{"formula": "6-atom iridium nucleus on the clean α-MoO3(010) surface", "case": "most stable structure located, not reacted with the substrate", "xc": "DFT (PBEsol)", "remark": "the same calculation in r2SCAN+rVV10 missed its lab check; includes a change of depth between the clusters", "binding energy relative to separate adsorbed clusters of 3 and 3 atoms (positive if bound) [eV]": 1.72}